Calculated properties

Formula & Functional & Shortest distance across [Å] & Interface dipole [eV] \\
\hline
cubic Pd(111) on top of rhombohedral LiRhO2(0001) & r2SCAN+rVV10 & 2.45 & 2.76 \\
hexagonal Ti(10-10) on top of orthorhombic BeSiN2(010), coincidence cell 3 & r2SCAN+rVV10 & 2.11 & 0.101 \\
hexagonal C(0001) on top of cubic Rb2Te(111) & r2SCAN+rVV10 & 3.23 & 0.761 \\
cubic Cu(111) on top of cubic Li3Sb(111) & r2SCAN+rVV10 & 2.32 & 2.34 \\
cubic YB6(110) on top of tetragonal InGaAs2(001) [zincblende (100)], coincidence cell 4 & r2SCAN+rVV10 & 2.06 & 1.21 \\
monoclinic TaS3(10-1) on top of hexagonal ZnO(10-10) & r2SCAN+rVV10 & 2.37 & -0.413 \\
hexagonal TaB2(10-11) on top of cubic Cu2O(110) & r2SCAN+rVV10 & 2.05 & -0.0225 \\
Pm-3m ZrRu(100) on P42/mbc PdSe(001) & r2SCAN+rVV10 & 2.58 & -0.862 \\